Calculated properties

NiTaSe$_5$ [Cmcm, No. 63] by r2SCAN+rVV10 → formation energy per atom -0.58 eV per atom
InCo$_2$Nb$_2$ [Cmmm, No. 65] by r2SCAN → formation energy per atom -0.05 eV per atom
C$_{10}$H$_{14}$O$_4$ [C2, No. 5] by r2SCAN+rVV10 → formation energy per atom -0.33 eV per atom
NH4Cu(HSeO3)2Cl [Pnma] by r2SCAN+U → formation energy per atom -0.84 eV per atom
Np$_3$PbRb$_3$Se$_8$ [R$\bar{3}$m, No. 166] by r2SCAN+rVV10 → formation energy per atom -1.53 eV per atom
InPdRhTi [I$\bar{4}$m2, No. 119] by r2SCAN → formation energy per atom -0.68 eV per atom
GaNiS$_2$ [R3m, No. 160] by r2SCAN → formation energy per atom -0.57 eV per atom
Ni2IrPd [R-3m] by r2SCAN → formation energy per atom 0.04 eV per atom
Pu$_3$CuK$_4$O$_{12}$ [I4/mmm, No. 139] by r2SCAN+U → formation energy per atom -2.29 eV per atom
GaMgScY [F$\bar{4}$3m, No. 216] by r2SCAN → formation energy per atom -0.36 eV per atom
Rb2AgInBr6 [P21/c] by r2SCAN+rVV10 → formation energy per atom -1.32 eV per atom
RaSrBr4 [R-3m] by r2SCAN+rVV10 → formation energy per atom -2.43 eV per atom
Ba3Pd2Ag3 [Cmcm] by r2SCAN → formation energy per atom -0.40 eV per atom
FrLiZnTe2 [I-4m2] by r2SCAN+rVV10 → formation energy per atom -1.02 eV per atom
Sc6O5N [C2/m] by r2SCAN → formation energy per atom -3.02 eV per atom
NpUN$_4$ [R$\bar{3}$m, No. 166] by r2SCAN → formation energy per atom -1.34 eV per atom